| compound | system | theory | remark | Arrhenius activation energy for reaction from the adsorbed state (250 °C) [eV] | log k (base 10, k in s⁻¹) for the surface reaction from the adsorbed state at 250 °C | log k_b (base 10, backward reaction, s⁻¹) at 250 °C | base-10 logarithm of the per-site forward rate in s⁻¹ at 250 °C, assuming no reverse reaction |
|---|---|---|---|---|---|---|---|
| methylated amorphous SiO2 (a model of SiOCH), with 2.8 Si-CH3 and 1.4 OH per nm² | reaction O-H* + Ru(EtCp)2 → O-Ru(EtCp)* + EtCpH (Ru(EtCp)2 = bis(ethylcyclopentadienyl)ruthenium), 1.45 nm² cell, gas at 10 Pa | transition-state theory on rev-vdW-DF2//r2SCAN+rVV10 | this method missed its lab check on sticking probabilities; a higher saddle may lie on the way; one patch of a glass that a learned potential made; the slab may have a lower form | 1.84 | -5.5 | 6.1 | -12.3 |